P21/c HfO2 with 6.25% of the cations replaced by Y and 6.25% by P (no applied stress, one SQS realization with cell contents Hf28Y2P2O64) was studied in r²SCAN+rVV10, where its effective coordination number of Y equals 6.0, its mean bond length of Y equals 2.232 Å, its effective coordination number of Hf equals 6.5, its mean bond length of Hf equals 2.117 Å, its effective coordination number of P equals 4.0 and its mean bond length of P equals 1.555 Å.